Crystal & Symmetry & Functional & Remark & Debye characteristic temperature from elastic data [K] \\
\hline
monoclinic Pd$_{5}$Fe & Cm, #8 & EAM (force field) & - & 297.1 \\
triclinic SnGeSi$_{2}$O$_{8}$ & P1, #1 & SevenNet-0 (machine-learned potential) & - & 328.8 \\
rhombohedral Zn$_{4}$Hg$_{3}$CdSe$_{8}$ & R3m, #160 & Stillinger-Weber (force field) & - & 217.8 \\
rhombohedral InAl$_{2}$ScO$_{6}$ & R3, #146 & PBEsol & - & 683.1 \\
Au3AsS3 & R3c & PBEsol & - & 139.5 \\
HfSnGe2Si2N8 & Pm & PET-MAD-S 1.6 (machine-learned potential) & - & 373.2 \\
rhombohedral Ga$_{2}$AlInO$_{6}$ & R3, #146 & PBEsol & - & 586.1 \\
orthorhombic VHfO$_{4}$ & Pmc2$_{1}$, #26 & MACE-MPA-0 (machine-learned potential) & - & 294.1 \\
orthorhombic Hf$_{3}$WO$_{8}$ & C222, #21 & MACE-MPA-0 (machine-learned potential) & - & 321.3 \\
cubic Cd$_{3}$Li & Pm$\bar{3}$m, #221 & PBE & - & 167.3 \\
monoclinic Sn$_{4}$Si$_{3}$Ge & Cm, #8 & PBE & doubtful & 291.1 \\
orthorhombic Ag$_{5}$Cl$_{3}$Br$_{2}$ & Immm, #71 & PET-OMAD-S (machine-learned potential) & - & 144.4 \\
cubic Ca$_{4}$Se$_{3}$O & Pm$\bar{3}$m, #221 & MACE-MPA-0 (machine-learned potential) & - & 357.5 \\
Na4Br3Cl & Pm-3m & PBE & - & 224.3 \\
hexagonal Co$_{6}$ZrYB$_{4}$ & P6/mmm, #191 & MACE-MPA-0 (machine-learned potential) & - & 596.6 \\
Si3Ge & P-4m2 & PET-OMat-S (machine-learned potential) & - & 513.6 \\
tetragonal PbMg$_{4}$Ba$_{2}$Sb$_{3}$ & P$\bar{4}$m2, #115 & PET-OMat-S (machine-learned potential) & - & 161.9 \\
orthorhombic Ir$_{2}$Ca$_{2}$S$_{5}$O & Amm2, #38 & SevenNet-l3i5 (machine-learned potential) & - & 218.9 \\
Ca3Ag3AsP2 & P-62m & AM05 & - & 355.5 \\
tetragonal TaZrC$_{2}$ & P4/mmm, #123 & PET-OMAD-S (machine-learned potential) & - & 571.0 \\
tetragonal Zn$_{2}$Li$_{2}$AsP & P$\bar{4}$m2, #115 & BLYP & - & 400.3 \\
ordered ZnS0.25Se0.25Te0.5 & Pmm2 & MACE-MPA-0 (machine-learned potential) & - & 240.6 \\
monoclinic SnGe$_{2}$Si$_{5}$C$_{4}$ & Pm, #6 & PET-MAD-S 1.6 (machine-learned potential) & - & 537.7 \\
tetragonal Cu$_{2}$ScY & P4/mmm, #123 & PET-OMAD-S (machine-learned potential) & - & 313.9 \\